Computed values

initially bare monoclinic HfO2(-111), then modified (O replaced by S: 6.9 per nm²), recoil ejection of HfS from the surface, kick along the outward normal to the group HfS as a whole with ligands that it shared with its neighbours, which has 4 Hf-S and 1 S-Hf bonds to the surface and whose Hf lies 1.21 Å below the highest atom, 1.31 nm² cell at 0 K, one trajectory after a recoil of 16.34 eV, the departing fragment being the kicked atoms with any ligands that hung on them, less any that have broken away by r2SCAN molecular dynamics -> perpendicular kinetic energy of the ejecting fragment, t = 120.43 fs 3.73 eV, perpendicular kinetic energy of the ejecting fragment, t = 147.43 fs 2.60 eV, perpendicular kinetic energy of the ejecting fragment, t = 183.43 fs 1.72 eV, perpendicular kinetic energy of the ejecting fragment, t = 234.12 fs 0.60 eV, perpendicular kinetic energy of the ejecting fragment, t = 297.11 fs 0.63 eV, perpendicular kinetic energy of the ejecting fragment, t = 360.11 fs 1.11 eV